Calculated properties

r2SCAN run on VTi2Li2N5 (P-3m1) finished: calculated density = 4.03 g/cc, energy relative to competing phases = 115 meV per atom, energy of cohesion = 5.37 eV/atom, electronic DOS g(EF) = 0.01 per eV per atom